[DFT-r2SCAN] amorphous phase of In-Ga-Zn-O with 1:4:1 cation stoichiometry, Ga atom (bonded to 5 O; 3.18 Å from the defect) at an O vacancy holding two H (charge +2; as one H on metal and a hydroxyl; the missing O was bonded to 3 Ga; nearest metals Ga at 1.8 Å, Ga at 2.4 Å, Ga at 2.8 Å, Ga at 2.9 Å and Ga at 3.1 Å) (remark: such values missed their lab check; a learned potential made the glass; the sign means little, as η is near 1): gallium-71 quadrupolar coupling C_Q = -6.1 MHz, ηQ = 0.93
[DFT (LDA)] anatase TiO₂ supercell of 8 formula units with 1 V substituting for Ti and 1 N for O, lowest-energy configuration found, zero stress, space group Cm, ideal anatase axes with a ≤ b (remark: not checked against measurements): unit cell parameter a = 3.722 Å, lattice parameter b = 3.786 Å, c = 9.350 Å, volume per f.u. = 32.94 Å3, maximum deviation from 90° of the angles between lattice vectors = 0.4 deg
[r2SCAN+rVV10] bare (110) face of molybdenum, butyltrihydroxysilane adsorbed, A = 1.12 nm² per cell: d_min(Si_molecule–Mo_surface) = 2.63 Å, d_min(O_molecule–Mo_surface) = 2.21 Å, adsorption-induced elongation of the molecule's longest-stretched Si-O bond = 18 %, q_Bader of the adsorbed molecule = -0.87 e
[r2SCAN-D4/SMD//B3LYP-D4] Si-Sn bond oxidation in an aqueous medium with H₂O₂ as the oxidizing agent (SiGeSn represented by a SiF₃-SnH₃ cluster), stepwise oxidation mechanism, 3 additional explicit waters, etchant concentration 1 mol/L (remark: this method missed its lab check): free energy of activation ΔG_act (25 °C, max. rise from reactants or any prior minimum) = 57.3 kJ mol⁻¹, decadic logarithm of the Eyring–Polanyi rate per bond in s⁻¹ at 25 °C with etchant at 1 mol dm⁻³ = 2.8
[ωB97M-V//ωB97X-D3(BJ)] electron-attachment-induced fragmentation of vapor-phase InCl₃(OH₂) into InCl₂(OH₂)⁻ and neutral Cl (remark: not checked against measurements): minimum energy thermochemically required for the reaction at 0 K = 0.70 eV
[r2SCAN+rVV10 with HSE06 band edges] AlAs₄In₃ (P4̄3m), Mg(In), ordered alloy, elemental reference states for all atomic chemical potentials (remark: not checked against measurements): formation energy with the Fermi level at midgap = -0.11 eV, most stable charge state with the Fermi level at midgap = -1 e
[DFT-r2SCAN] H at an interstitial site in amorphous In-Ga-Zn oxide (In:Ga:Zn = 2:1:2 at. ratio), total charge -1, r(H–Zn)₁ = 1.71 Å, r(H–Zn)₂ = 1.74 Å, r(H···O) = 2.50 Å to the nearest O (remark: a learned potential made the glass; this method's wavenumbers just missed their lab check): highest harmonic wavenumber of H = 1292 cm⁻¹, net charge on H by Bader partitioning = -0.43 e
[r2SCAN on HSE06 geometries] indium gallium zinc oxide (P2/m), Li(Zn), Ga and Zn ordered in rows, charge 0, spin 1/2, about C1 symmetry, nucleus: O with 1 Ga at 1.91 Å, 1 Li at 2.03 Å and 1 Zn at 2.03 Å, with the most spin: nuclear quadrupole coupling constant of ¹⁷O = -11.4 MHz, spin density integrated over the atom's Voronoi cell = 0.734 electrons